* trigonal tin disulfide (0001)/monoclinic ditellurium pentoxide (10-1) heterojunction: r2SCAN+rVV10 with HSE06 band edges valence offset (film less substrate) -0.256 eV, conduction offset (film less substrate) -1.31 eV
* trigonal silica(01-11)/orthorhombic germanium monosulfide (100) heterojunction: r2SCAN+rVV10 with HSE06 band edges valence offset (film less substrate) -3.18 eV, conduction offset (film less substrate) 3.00 eV
* tetragonal silver indium sulfide (110)/cubic iridium triphosphide (110) heterojunction: r2SCAN+rVV10 with HSE06 band edges valence offset (film less substrate) -1.38 eV, conduction offset (film less substrate) -0.626 eV
* Fm-3m CaF2(110) on Pnma Ca2GeO4(010): r2SCAN+rVV10 with HSE06 band edges valence offset (film less substrate) -2.52 eV, conduction offset (film less substrate) 1.52 eV
* rock-salt potassium iodide (100)/rhombohedral RbLaO2(0001) heterojunction: r2SCAN+rVV10 with HSE06 band edges valence offset (film less substrate) -3.26 eV, conduction offset (film less substrate) -3.30 eV
* trigonal Ge2As2Te5(0001)/cubic calcium oxide (100) heterojunction: r2SCAN+rVV10 with HSE06 band edges valence offset (film less substrate) 0.974 eV, conduction offset (film less substrate) -3.89 eV
* cubic strontium titanate (100)/tetragonal gold(I) iodide (001) heterojunction: r2SCAN+rVV10 with HSE06 band edges valence offset (film less substrate) -0.151 eV, conduction offset (film less substrate) 1.08 eV
* orthorhombic molybdenum trioxide (100)/rhombohedral alumina(11-23) heterojunction: r2SCAN+rVV10 with HSE06 band edges valence offset (film less substrate) -1.34 eV, conduction offset (film less substrate) -6.33 eV